{"formula": "ZrVSn", "sg": "P4/nmm", "xc": "r²SCAN", "plasma frequency [eV]": 2.81, "root-mean-square Fermi velocity [×10⁵ m/s]": 3.50, "ρ_0 × λ [×10⁻¹⁶ Ω m²]": 23.0, "lowest free-carrier plasma energy [eV]": 1.82, "max. plasma freq. [eV]": 3.19, "ρλ along the most favorable axis [×10⁻¹⁶ Ω m²]": 18.0}
{"formula": "Sc5Cu2Ga5", "sg": "C2/m", "xc": "r²SCAN", "interband part of Im ε(ω) at a photon energy of 0.5 eV": 42, "interband part of Im ε(ω) at a photon energy of 0.75 eV": 32, "interband part of Im ε(ω) at a photon energy of 1 eV": 29, "interband part of Im ε(ω) at a photon energy of 1.25 eV": 28, "interband part of Im ε(ω) at a photon energy of 1.5 eV": 26, "interband part of Im ε(ω) at a photon energy of 2 eV": 22}
{"formula": "BaRhBiSb", "sg": "Cmcm", "xc": "r²SCAN+rVV10", "Bader volume averaged over Ba sites [Å3]": 27.6, "Bader volume averaged over Rh sites [Å3]": 22.1, "Bader volume averaged over Bi sites [Å3]": 38.1, "Bader volume averaged over Sb sites [Å3]": 24.9}
{"formula": "Ca2InSbO6", "sg": "C2/m", "xc": "r²SCAN", "electron mass parallel to the b-axis [m_0]": 0.35, "effective electron mass along a* [m_0]": 0.39, "electron effective mass along [001] [m_0]": 0.47}
{"formula": "Mg2MnMoO6", "sg": "P1", "xc": "r²SCAN+U", "computed band gap E_g [eV]": 0.62}
{"formula": "VMnAlC", "sg": "P-3m1", "xc": "r²SCAN", "magnetisation μ_0M [T]": 0.60, "spin polarisation at the Fermi level [%]": -24}
{"formula": "Ba2ZnSn2", "sg": "C2/m", "xc": "r²SCAN", "EFG V_zz (Zn) [×10²¹ V/m²]": -1.91, "electric field gradient asymmetry η at the zinc nucleus": 0.45, "absolute value of the nuclear quadrupole coupling constant of zinc [MHz]": 5.64, "highest nuclear quadrupole resonance frequency of zinc [MHz]": 1.63}
{"formula": "NaAuSe2", "sg": "P21/c", "xc": "r²SCAN", "K/G": 2.07, "longitudinal sound velocity v_L [km s⁻¹]": 2.72, "S-wave velocity V_S [km s⁻¹]": 1.48, "v_m [km s⁻¹]": 1.65, "Debye temp. [K]": 169, "minimum lattice contribution to the thermal conductivity [W/(m K)]": 0.38}